Simulation summary

Task: estimate the rev-vdW-DF2 result for an ordered monolayer of the alcohol C10H5F17O (R-OH → RO* + ½ H2, R = 1H,1H,2H,2H-perfluorodecyl) on bare Al(111) (2.42 molecules per nm², 1 per cell) (remark: not checked against measurements).
Answer: work function of the unfunctionalized surface 4.27 eV

Q: What does optB88-vdW on rev-vdW-DF2 geometries give for an ordered monolayer of the phosphonic acid C6H7O3P (R-PO(OH)2 → RPO3H* + H*, R = phenyl, H* on a surface anion) on bare RuO2(110) (5.1 molecules per nm², 2 per cell) (remark: not checked against measurements; r2SCAN+rVV10's magnetism here may be an artefact; noisy by about 0.05 eV)?
A: The work function of the unfunctionalized surface is 5.75 eV.

Q: What does optB88-vdW on rev-vdW-DF2 geometries give for an ordered monolayer of the amine C8H19N (R-NH2 → RNH2*, R = octyl) on uncoated beta-Mo$_2$N(001) (5.54 molecules per nm², 1 per cell) (remark: not checked against measurements; r2SCAN+rVV10's magnetism here may be an artefact; noisy by about 0.05 eV)?
A: The work function of the unfunctionalized surface is 4.15 eV.

Q: What does optB88-vdW on rev-vdW-DF2 geometries give for an ordered monolayer of C6H6O (R-OH → RO* + ½ H2, R = phenyl) on clean iridium (111) surface (3.93 molecules per nm², 2 per cell) (remark: not checked against measurements; noisy by about 0.05 eV)?
A: The work function of the unfunctionalized surface is 5.78 eV.

Q: What does optB88-vdW on rev-vdW-DF2 geometries give for an ordered monolayer of the carboxylic acid C13H23F3O2 (R-COOH → RCOO* + ½ H2, R = 12,12,12-trifluorododecyl) on clean platinum (111) surface (3.75 molecules per nm², 1 per cell) (remark: not checked against measurements; noisy by about 0.05 eV)?
A: The work function of the unfunctionalized surface is 6.00 eV.